| Formula | Symmetry | Method | Voigt–Reuss–Hill shear modulus [GPa] | Aggregate Young's modulus Y (VRH) [GPa] | Elastic modulus C11 [GPa] | Elastic modulus C12 [GPa] | Elastic modulus C44 [GPa] | Poisson's ratio νH in the Hill approximation |
|---|---|---|---|---|---|---|---|---|
| cubic TiRhAs | No. 216 | PET-OMAD-S (machine-learned potential) | 56.09 | 152.0 | 225.7 | 149.0 | 72.38 | 0.355 |